DFT results

r2SCAN+rVV10//rev-vdW-DF2 gives the reaction Ru(Me-amd)2(CO)2(g) + 2 Al(CH3)3(g) → Ru(s) + 2 Al(Me-amd)(CH3)2(g) + C2H6(g) + 2 CO(g) (Me-amd: N,N'-dimethylacetamidinate) (remark: this method missed its lab check, putting depositions too far uphill) a reaction energy from total electronic energies of -1.83 eV, a ΔrG at 200 °C, pi = 1 bar for every gas of -2.99 eV, a ΔrG at 300 °C, pi = 1 bar for every gas of -3.23 eV and a ΔrG at 400 °C, pi = 1 bar for every gas of -3.46 eV. rev-vdW-DF2 gives the reaction MoOCl4(g) + 2 SiH4(g) → Mo(s) + 2 SiCl2(g) + 4 H2(g) + 1/2 O2(g) (remark: this method missed its lab check, putting depositions too far uphill) a reaction energy from total electronic energies of 2.82 eV, a ΔrG at 200 °C, pi = 1 bar for every gas of 0.39 eV, a ΔrG at 300 °C, pi = 1 bar for every gas of -0.07 eV and a ΔrG at 400 °C, pi = 1 bar for every gas of -0.54 eV.